First-principles data

Compound, Symmetry, System, Functional, Result
TiAu2, I4/mmm, -1.5% biaxial strain in the (110) plane, PBEsol, total magnetic moment per atom 0.09 μB per atom
ZnAl2SnN4, "I-42m, tetragonal", -, HSE06, theoretical direct band gap 2.933 eV; hole effective mass (harmonic mean over directions) 0.507 m₀